Calculated properties

Compound  Case  Method  Remark  Gain in integrated IR intensity per cell, taken as that of one line of matching height [km/mol]
amorphous SiO<sub>2</sub> surface carrying 4.1 × 10¹⁴ OH/cm²  gain peak (mostly the rock of CH3 bonded to C) in the infrared difference spectrum (after less before, reacting groups only, field normal to the surface, 20 cm-1 line width) of the step O-H* + SiMe3(NEt2) → O-SiMe2(NEt2)* + CH4, lateral cell size 1.5 nm²  r2SCAN+rVV10  not checked against measurements; one small patch, and a learned potential made the glass; the product may have lower forms  13
otherwise H-covered Si(110)  gain peak (mostly the Si-H stretch of SiH bonded to three Si) in the infrared difference spectrum (after less before, reacting groups only, field normal to the surface, 20 cm-1 line width) of the step GeCl4(g) → GeCl3* + Cl* (at two bonded surface atoms (bare Si and bare Si)), 1.3 nm² cell  r2SCAN+rVV10  not checked against measurements; the product may have lower forms  11
hydroxylated monoclinic HfO2(001), with 7.6 bridging OH per nm²  gain peak (mostly the O-H stretch of OH bonded to two Hf; the higher in wavenumber of 2 such) in the infrared difference spectrum (after less before, reacting groups only, field normal to the surface, 20 cm-1 line width) of the step O-H* + O-MoO2Cl* → (O)2MoO2* + HCl (earlier: MoO2Cl2 binds at O-H and loses Cl as HCl), 1.1 nm² cell  r2SCAN+rVV10  not checked against measurements; the product may have lower forms  5.8